First-principles data

Within r2SCAN, LaScMg₂ (space group Fm-3m) is found to have a V/N of 27.2 A^3/atom.
1.15-micron-thick AlGaAs₂ with 1E15/cm³ doping was studied in diode avalanche simulation with ionisation coefficients from HSE06-matched PBE bands and PBE phonons, where its VBD equals 43.8 V.
Within r2SCAN+rVV10, TlPb₂Cl₇ (space group C2/m) is found to have an E_f of -1.24 eV per atom.
Ba₂PtAu (space group Amm2) was studied in PBE, where its V/N equals 32.1 A^3/atom.